DFT results

## Li2AlPTe (space group P4/mmm)
PET-OMat-S (machine-learned potential) results
elastic constant C44: 19.08 GPa
Poisson's ratio (Hill average): 0.278
longitudinal speed of sound in a polycrystal: 4.603 km/s
transverse speed of sound in a polycrystal: 2.554 km/s
elastic Debye temperature: 313.6 K